1. the aqueous oxidation of the Ge-H bond of GeH2(SiH3)-H (a cluster model of SiGe) by ClO⁻, 3 further explicit waters, etchant at 1 mol/L, one-step oxidation: PBE0-D3(BJ)/SMD//B3LYP-D4 (remark: this method missed its lab check; B3LYP-D4 and ωB97M-V disagree, so the saddle may be misplaced; only the oxidant's O transfer was searched, and its Cl transfer may be much faster; ωB97M-V's barriers for Ge and SiGe are far above those from measured etch rates) effective activation Gibbs energy at 25 °C (maximum rise above the lowest preceding minimum, reactants included) 104.9 kJ mol⁻¹, base-10 logarithm of the per-bond Eyring rate in s⁻¹ at 25 °C and an etchant concentration of 1 mol L⁻¹ -5.6
2. V_N near the interfaces of Si3N4 on polar-terminated Al0.25Ga0.75N, 1.5 Å into the amorphous Si3N4 from interface 1, the metal face, (0001), of Al0.25Ga0.75N against Si3N4, at a site bonded to 1 Ga + 2 Si, Fermi level at the VBM of Al0.25Ga0.75N, against N2 molecules: DFT (r2SCAN) (remark: one site in one model; the defect moves or rebonds away from this site; not converged with the cell's size; not checked against measurements) defect formation energy E_f for q = +1 0.43 eV, defect formation energy E_f for q = 0 2.50 eV, defect formation energy E_f for q = -1 4.11 eV
3. gas-phase protolysis of Si(CH3)2(N(CH3)2)(OCH3) with CH3OH to Si(CH3)(N(CH3)2)(OCH3)2 + CH4: r2SCAN-D4//ωB97X-D3(BJ) ΔH of reaction at 298 K -122.5 kJ mol⁻¹
4. amorphous 1:1:2 indium-gallium-zinc oxide, O atom (neighbours Ga at 1.83 Å (which has 4 O), Zn at 1.92 Å (4 O), Zn at 1.92 Å (4 O); 3.45 Å from the defect) at an O vacancy (charge +2; the missing O was bonded to 4 Zn; nearest metals Zn at 2.2 Å, Zn at 2.5 Å, Zn at 2.6 Å, Ga at 3.3 Å and Ga at 3.6 Å): r2SCAN with a full core hole (remark: such values missed their lab check; a learned potential made the glass) O K-edge absorption onset shift relative to the same atom without the defect -0.57 eV, change in oxygen K-edge X-ray absorption centroid energy from that of the same atom without the defect 0.20 eV
5. hydrogenated amorphous silicon carbide (a-SiC:H, 42 at.% H, Si40C44H60 cell), one Xe atom, at one cell's bottleneck, in a ring of 9 Si and 9 C atoms, centred 1.31 Å from the nearest atom of the undisturbed glass, closest contact Xe to H 2.27 Å: PBE0-D3(BJ) on r2SCAN+rVV10 geometries (remark: not checked against measurements; the glass is a bond-switching model) overall permeation barrier along the optimal minimum-energy path (MEP) through the glass, referenced to the isolated gas species 3.33 eV, diffusion barrier (highest point on the lowest-barrier path through the glass, relative to the lowest-energy site) 3.80 eV
6. bixbyite indium oxide, nitrogen-titanium pair (N(O)–Ti(In)), charge +3, C1 symmetry, local vibrational mode: the highest of 2 found about its light atoms, mainly a stretch of O-N: PBEsol at r2SCAN's lattice (remark: its lab check passed, but had no case like this) harmonic vibrational wavenumber 1080 cm^-1
7. a single Pt adatom at a close-packed step of Ta(110): DFT-PBEsol (remark: the same calculation in r2SCAN+rVV10 missed its lab check on barriers) diffusion barrier for hops on the terrace above the step 0.690 eV, edge-diffusion activation barrier at the lower step edge (hop mechanism) 0.638 eV, step-edge crossing barrier for a downward hop, referenced to the adatom at the upper edge 1.169 eV, ES barrier for descent by hopping, E_saddle(step) − E_saddle(terrace) 0.625 eV, step-edge exchange barrier for downward transport, referenced to the adatom at the upper edge 0.860 eV, ΔE_ES for the exchange mechanism, E_TS(descent) − E_TS(terrace) 0.316 eV
8. CoCl2(10-14) with one added CoCl2 unit, reaction Co* + 2 Cl* + 2 H2(g) → CoH2(g) + 2 HCl(g) at the added Co atom (originally bonded to 4 Cl), 1.49 nm² cell: rev-vdW-DF2//r2SCAN+rVV10 (remark: r2SCAN+rVV10 missed its lab check on which materials etch) overall reaction energy per removed atom 4.53 eV
9. Ru(0001) covered by a quarter monolayer of hcp-hollow O in a (2×2) structure, band of the Zn-C stretch of CH2 bonded to C and Zn (one mode per cell) at the reacting site after the step ZnEt2 → ZnEt* + Et*, 1.0 nm² cell: rev-vdW-DF2 (remark: such values missed their lab check in r2SCAN+rVV10; the product may have lower forms) ω_harm 509 cm^-1
10. gaseous Pt(cod)(C4F9)2 (C4F9 has SMILES F[C-](F)C(F)(F)C(F)(F)C(F)(F)F), from the crystal with space group P-1, 4 formula units per primitive cell: rev-vdW-DF2 dipole moment magnitude 9.52 D, average platinum–carbon bond length 2.213 Å
11. HfO2/SiO2 on Si0.5Ge0.5(001) strained to Si, Si dangling bond (backed by one Ge, one O and one Si) with added OH (charge 0; 0.2 Å into the amorphous SiO2 from the Si0.5Ge0.5/SiO2 interface at the channel's upper face; nearest its centre are O at 0.5 Å, H at 1.0 Å and Si at 1.3 Å) in a stack: PBEsol on HSE06 geometries (remark: atoms' shifts narrowly missed their lab check; one small model of the interface; the alloy is an ordered stand-in) initial-state Si 2p XPS shift produced by the defect at a single atomic site 4.8 Å from its center -0.03 eV
12. ordered Hf0.5Zr0.5O2 [Cmmm, no. 65], cadmium on the hafnium site (Cd(Hf)): hybrid DFT (HSE06) (remark: the host's gap may be too narrow) (2+/1+) double donor level above the valence band 0.57 eV, (2+/1+) double donor level below the conduction band 4.79 eV, (1+/2-) transition level above the valence band 0.75 eV, (1+/2-) transition level below the conduction band 4.61 eV
13. hydrogen in-diffusion at the ferromagnetic nickel(111) surface, the most weakly bound atom of an adsorbed layer of 14.7 H atoms/nm² (7 per cell), with the others left on the surface, from its most stable site up to 2.15 Å deep to that 2.15 to 4.3 Å deep: r2SCAN+rVV10 on rescaled rev-vdW-DF2 geometries (remark: not checked against measurements) overall classical barrier height (ZPE excluded) 0.58 eV
14. Si vacancy containing extra H near the interface of amorphous SiO2 on amorphous InGaZnO4, 1.8 Å into the amorphous SiO2 from interface 1: HISS (remark: one site in one model; a metastable level in HSE06; the passivant doesn't stay bonded at the defect; includes a wider rearrangement of the stack; its depth differs with its charge; a broken-symmetry spin state; the same calculation in HSE06 missed its lab check) defect level (+3/+2) above E_V of a-InGaZnO4 1.17 eV
15. amorphous 3:2:1 indium-gallium-zinc oxide, O atom (of those within 4 Å) whose 1s level changes most at an O vacancy holding one H (charge +1): HSE06 ΔSCF on r2SCAN geometries (remark: not checked against measurements; a learned potential made the glass; without the cell's charged background, about 0.2 eV higher per unit of positive charge; some sites include a lasting rearrangement of the glass) O 1s core-level shift (CLS) averaged over 25 sites and referenced to the mean O binding energy in the defect-free film 0.48 eV, ΔBE(O 1s) relative to the O mean in the defect-free film (min of 25 sites) -0.82 eV, ΔBE(O 1s) relative to the O mean in the defect-free film (max of 25 sites) 1.63 eV, mean O 1s core-level binding-energy shift over the 3 sites bonded to 3 Ga (relative to the O mean in the defect-free film) 0.92 eV, mean core-level binding-energy shift ΔE_B of O 1s (4 sites bonded to 2 In and 2 Ga, zero at the O average of the defect-free film) 0.89 eV, mean core-level binding-energy shift ΔE_B of O 1s (5 sites bonded to 3 In and 1 Ga, zero at the O average of the defect-free film) 0.32 eV
16. w-aluminum nitride, potassium on the aluminum site (K(Al)), net spin 1 μB at charge -1 and 0 μB at charge -2: DFT (r2SCAN) (remark: this method missed its lab check) (1-/2-) double acceptor level above the valence band 1.70 eV, (1-/2-) double acceptor level below the conduction band 3.21 eV
17. Cu(111) (clean surface), Si atom (bonded to 3 H and N, and to 2 Cu of the surface) of intact adsorbed (di-sec-butylamino)silane, coverage 1.14 per nm²: PBEsol ΔSCF on r2SCAN+rVV10 geometries (remark: not checked against measurements) core-level Si 2p3/2 binding-energy shift (relative to Si bonded to 3 H and N in gaseous SiH3(NsBu2), after adding the adsorbate-free surface's work function) -0.91 eV
18. the aqueous cleavage of the Si-O bond of SiF3-OSi(OH)3 (a cluster model of SiO2) by HF, 6 further explicit waters, etchant at 1 mol/L, associative path: r2SCAN-D4/SMD//B3LYP-D4 (remark: this method missed its lab check) effective activation Gibbs energy at 25 °C (maximum rise above the lowest preceding minimum, reactants included) 28.4 kJ mol⁻¹, base-10 logarithm of the per-bond Eyring rate in s⁻¹ at 25 °C and an etchant concentration of 1 mol L⁻¹ 7.8
19. H3PO4(aq) + Ge(OH)(OGeH3)3(aq) → P(O)(OH)2(OGe(OH)(OGeH3)2)(aq) + GeH3(OH)(aq), undissociated molecules at 1 mol/L in pure water, no explicit solvent: ωB97M-V/SMD//B3LYP-D4 (remark: checked against only a few measurements) Gibbs free energy change for the reaction at 25 °C -4.0 kJ mol⁻¹, electronic reaction energy ΔE -9.4 kJ mol⁻¹
20. c-silicon, antimony-chlorine pair (Sb(Si)–Cl(i)), in its lowest form at each charge: hybrid DFT (HSE06) relaxation volume in charge state 0 29.0 Å^3, lower bound over defect orientations of the formation energy change per unit tensile biaxial strain in the (001) plane, defect charge 0 -240 meV/%, biaxial strain coefficient of the defect formation energy ((001) plane, tensile positive), highest value over all orientations, charge state 0 -204 meV/%, lowest slope of formation energy vs. tensile strain among defect orientations, uniaxial stress along [110], charge 0 -185 meV/%, highest slope of formation energy vs. tensile strain among defect orientations, uniaxial stress along [110], charge 0 -40 meV/%
21. amorphous Ga-Zn-O with Ga:Zn = 1:2, Zn atom (bonded to 4 O; 3.90 Å from the defect) at interstitial H (charge -1; as a hydroxyl; nearest metals Zn at 2.5 Å, Ga at 2.5 Å, Zn at 2.6 Å, Zn at 2.7 Å and Zn at 3.0 Å): DFT (r2SCAN) (remark: such values missed their lab check; a learned potential made the glass; metals trap two of the electrons, and in HSE06 such forms are almost never as stable as charge +1; includes a lasting rearrangement of the glass) ⁶⁷Zn quadrupole coupling C_Q (eQV_zz/h) 29.1 MHz, η_Q 0.75
22. θ-alumina, magnesium-hydrogen pair (Mg(Al)–H(i)), charge -1, spin 1/2, on the Al site with 6 O at a mean 1.93 Å, about C1 symmetry, nucleus: O with 3 Al at 1.77 to 1.87 Å, 2.26 Å from the atom with the most spin: r2SCAN on HSE06 geometries (remark: this charge is never the stable one; in a test radical the isotropic part was over 25% off the all-electron value) ¹⁷O Fermi contact term -35.3 MHz, A_dip(¹⁷O) (A∥ = A_iso + 2A_dip) -5.82 MHz
23. dissociation of adsorbed AlClI into AlI* and Cl* on Al-terminated NiAl(100): optB88-vdW//rev-vdW-DF2 (remark: the same calculation in rev-vdW-DF2 missed its lab check) E_TS − E_IS, with the adsorbed reactant as initial state 0.21 eV
24. amorphous Ta3N5, reaction Ta-N + CH3OH → Ta-OCH3 + H-N of one molecule with one Ta-N bond, at one 2.04 Å bond picked as typical, with the attacked Ta bonded to 6 N, and the leaving N to 4 Ta at angles of 99°, 112° and 127° to the bond: r2SCAN+rVV10 (remark: this method missed its lab check on reaction energies; a learned potential made the glass; other bonds change too; the search is unsure in glasses with a metal; the molecule splits at another bond first; the attacked bond doesn't fully break) ΔE_rxn (vs. free molecule + empty glass, negative = favourable) 1.00 eV